Simulation summary

r2SCAN predicts that NbAs (space group I41md) (NbAs prototype) has an As Bader charge in its AsNb_6 coordination unit of -1.09 e and a Nb Bader charge in its NbAs_6 coordination unit of 1.09 e.
r2SCAN gives a vacancy of Al next to a vacancy of As in zinc-blende AlAs (space group F-43m) (charge 0, atom: As with 3 Al at 2.40 to 2.43 Å, 2.2 Å from the defect) a ground-state Bader charge of As of -1.80 e and a Δq_Bader(As) relative to the pristine bulk of 0.19 e.
r2SCAN predicts that a silicon–sulfur defect pair (Si(As)–S(As)) in cubic GaAs (in the q = 0 charge state) has a mean QTAIM charge q(As) of 4 atoms 5.3 Å from the centre of the defect of -0.67 e and a q_Bader(As) for one atom 6.0 Å from the defect center of -0.67 e.
r2SCAN gives Te on As's site next to a vacancy of Ga in CuAu-I ordered InGaAs2 (space group P-4m2) (In and Ga in alternate (001) planes (the real alloy is mostly random), charge -2) a mean QTAIM charge q(As) of 2 atoms 2.8 Å from the centre of the defect of -0.55 e, a q_Bader(As) for one atom 2.9 Å from the defect center of -0.54 e, a q_Bader(Ga) for one atom 3.4 Å from the defect center of 0.65 e, a mean QTAIM charge q(In) of 2 atoms 3.4 Å from the centre of the defect of 0.69 e, a mean QTAIM charge q(In) of 2 atoms 4.2 Å from the centre of the defect of 0.68 e and a mean QTAIM charge q(As) of 2 atoms 4.3 Å from the centre of the defect of -0.70 e.